DFT results

Experiment gives AgGaSe2 (I-42d) a band gap of 1.83 eV. When orthorhombic AgGaSe₂ (space group Pmn2₁) is calculated with r²SCAN+rVV10, the computed band gap is 0.00 eV.
We ran hybrid DFT (HSE06) on monoclinic TlPuBr₅ (space group C2/c) and found that its computed band gap is 1.65 eV.
In the lab, TaS3 (orthorhombic, C2221) shows a band gap of 0.11 eV (charge-density-wave (Peierls) gap 2Δ, below the Peierls transition, magnetic susceptibility vs temperature). When monoclinic TaS₃ (space group P2₁/m) is calculated with hybrid DFT (HSE06), the computed band gap is 0.00 eV.
We ran DFT (r2SCAN) on Mn6CoRu5 (space group Immm) and found that its computed band gap is 0.00 eV.
When tetragonal Rb₂KSbSe₄ (space group I4̄2m) is calculated with hybrid DFT (HSE06), the computed band gap is 2.51 eV.
We ran DFT (r2SCAN) on Sr2AgAl4Ge3 (space group P-4m2) and found that its computed band gap is 0.00 eV.
We ran hybrid DFT (HSE06) on orthorhombic Ag₂CdSiSe₂S₂ (space group Fmm2) and found that its computed band gap is 1.54 eV.
We ran hybrid DFT (HSE06) on Cs₂AgSbCl₆ double perovskite (space group Fm3̄m) and found that its computed band gap is 2.15 eV.
We ran hybrid DFT (HSE06) on monoclinic Li₂Fe₂NpO₆ (space group C2/m) and found that its computed band gap is 1.76 eV.
We ran r²SCAN+rVV10 on Al2RhBr8 (space group C2/m) and found that its computed band gap is 1.23 eV.
When La2CuIrO6 (space group P21/c) is calculated with hybrid DFT (HSE06), the computed band gap is 0.91 eV.
We ran r²SCAN+U on orthorhombic Sr₂YAlCr₂O₇ (space group Ima2) and found that its computed band gap is 2.36 eV.
When rhombohedral FrFeF₆ (space group R3̄m) is calculated with hybrid DFT (HSE06), the computed band gap is 4.05 eV.
We ran r²SCAN+rVV10 on tetragonal Cs₃RuCl₇ (space group P4/mbm) and found that its computed band gap is 0.45 eV.
We ran hybrid DFT (HSE06) on K3Dy2YO6 (space group C2/m) (remark: 4f levels left out) and found that its computed band gap is 5.56 eV.
When tetragonal ThNiSi (space group I4₁md) is calculated with DFT (r2SCAN), the computed band gap is 0.00 eV.
We ran hybrid DFT (HSE06) on KCuF3 (space group P4/mbm) and found that its computed band gap is 4.43 eV.
We ran hybrid DFT (HSE06) on monoclinic CaTi₃(BO₃)₄ (space group C2) and found that its computed band gap is 1.57 eV.
We ran hybrid DFT (HSE06) on monoclinic Ge₂VBr₆ (space group C2/m) and found that its computed band gap is 2.63 eV.
We ran hybrid DFT (HSE06) on orthorhombic LaFe₂In (space group Pmma) and found that its computed band gap is 0.00 eV.
When hexagonal ScCuSi (space group P6₃mc) is calculated with hybrid DFT (HSE06), the computed band gap is 0.00 eV.
When triclinic C₁₁H₈Cl₂N₂OS (space group P1̄) is calculated with hybrid DFT (HSE06), the computed band gap is 4.36 eV.
We ran hybrid DFT (HSE06) on monoclinic AgCdCl₃ (space group C2/m) and found that its computed band gap is 3.43 eV.
We ran DFT (r2SCAN) on cubic Sc₂Zr₂Co₃ (space group I2₁3) and found that its computed band gap is 0.00 eV.
When hexagonal La₂AuZnSi₂ (space group P6̄m2) is calculated with DFT (r2SCAN), the computed band gap is 0.00 eV.
When triclinic C₁₄H₈O₂N₂Br₂ (space group P1̄) is calculated with hybrid DFT (HSE06), the computed band gap is 1.47 eV.
When orthorhombic Cr₂IrAl₂B₂ (space group Cmmm) is calculated with DFT (r2SCAN), the computed band gap is 0.00 eV.
We ran DFT (r2SCAN) on triclinic TlHIF₇ (space group P1̄) and found that its computed band gap is 4.94 eV.
When tetragonal Ac₂CuO₄ (space group I4/mmm) is calculated with hybrid DFT (HSE06), the computed band gap is 1.75 eV.
When rhombohedral AgScSe₂ (space group R3m) is calculated with hybrid DFT (HSE06), the computed band gap is 1.73 eV.
When monoclinic Ca₃Ru₂Ge₄ (space group C2/m) is calculated with DFT (r2SCAN), the computed band gap is 0.00 eV.
When monoclinic Nb₂Se₉ (space group C2/c) is calculated with hybrid DFT (HSE06), the computed band gap is 1.39 eV.